Computed values

NaRhGeO4 (space group Imma, #74); r²SCAN; conduction-band effective mass along c: 0.67 m_0; effective electron mass in the a direction: 0.97 m_0; electron effective mass along the b axis: 1.1 m_0
CaZnMnF6 (space group P-31c, #163); r2SCAN+U; first-neighbor distance r(Zn–F): 2.04 Å; first-neighbor distance r(Mn–F): 2.15 Å; first-neighbor distance r(Ca–F): 2.25 Å
C12H18Cl2N2O2 (space group P-1, #2); r2SCAN+rVV10; electron effective mass mn* (density of states): 5.5 m_0; effective density of states for electrons at room temperature: 3.2e+20 cm^-3; energy offset of the second conduction band from the first: 0.25 eV; hole effective mass: 20 m_0; effective hole mass for density of states calculations: 14 m_0; VB effective density of states at room temperature: 1.3e+21 cm^-3
Gd2Ir2Cu (space group Immm, #71); r²SCAN; Gd 5d orbital occupancy per atom: 2.1; Gd 5d-band center vs. EF (occupied states): -2.82 eV; Gd 4f orbital occupancy per atom: 7.1; Gd 4f-band center vs. EF (occupied states): -4.98 eV; Ir 5d orbital occupancy per atom: 8.1; Ir 5d-band center vs. EF (occupied states): -2.60 eV